DFT results

At the r²SCAN shifted to the HSE06 gap level, Ra2ScAmO6 (space group Fm-3m) shows a lowest photon energy with direct absorption coefficient α_dir ≥ 10 μm⁻¹ of 3.19 eV, a linear absorption coefficient (direct transitions, 589 nm) of 0.00 per μm and an ideal solar cell efficiency η (thickness L = 0.5 μm, direct absorption) of 3.4 %. At the r²SCAN shifted to the HSE06 gap + SOC level, Rb4PbU3O12 (space group Im-3m) shows a lowest photon energy with direct absorption coefficient α_dir ≥ 10 μm⁻¹ of 4.12 eV, a linear absorption coefficient (direct transitions, 589 nm) of 0.00 per μm and an ideal solar cell efficiency η (thickness L = 0.5 μm, direct absorption) of 1.4 %. At the r²SCAN+rVV10 shifted to the HSE06 gap level, K6BaCl8 (space group Fm-3m) shows a lowest photon energy with direct absorption coefficient α_dir ≥ 10 μm⁻¹ of 7.29 eV, a linear absorption coefficient (direct transitions, 589 nm) of 0.00 per μm and an ideal solar cell efficiency η (thickness L = 0.5 μm, direct absorption) of 0.0 %. At the r²SCAN shifted to the HSE06 gap + SOC level, elpasolite Cs2NaBiF6 shows a lowest photon energy with direct absorption coefficient α_dir ≥ 10 μm⁻¹ of 5.56 eV, a linear absorption coefficient (direct transitions, 589 nm) of 0.00 per μm and an ideal solar cell efficiency η (thickness L = 0.5 μm, direct absorption) of 0.0 %. At the r²SCAN+rVV10 shifted to the HSE06 gap level, ordered ZrI0.5Br2.5 (space group Amm2) shows a lowest photon energy with direct absorption coefficient α_dir ≥ 10 μm⁻¹ of 1.30 eV and an ideal solar cell efficiency η (thickness L = 0.5 μm, direct absorption) of 20.7 %. At the r²SCAN shifted to the HSE06 gap level, Fr2YAgF6 (space group Fm-3m) shows a lowest photon energy with direct absorption coefficient α_dir ≥ 10 μm⁻¹ of 7.92 eV, a linear absorption coefficient (direct transitions, 589 nm) of 0.00 per μm and an ideal solar cell efficiency η (thickness L = 0.5 μm, direct absorption) of 0.0 %. At the r²SCAN+rVV10 shifted to the HSE06 gap level, C32H36Br2N4 (space group P-1) shows a lowest photon energy with direct absorption coefficient α_dir ≥ 10 μm⁻¹ of 1.71 eV and an ideal solar cell efficiency η (thickness L = 0.5 μm, direct absorption) of 26.4 %. According to r²SCAN shifted to the HSE06 gap, Mn4P6ON12 (space group I-43m) has a lowest photon energy with direct absorption coefficient α_dir ≥ 10 μm⁻¹ of 4.98 eV, a linear absorption coefficient (direct transitions, 589 nm) of 0.00 per μm and an ideal solar cell efficiency η (thickness L = 0.5 μm, direct absorption) of 0.0 %.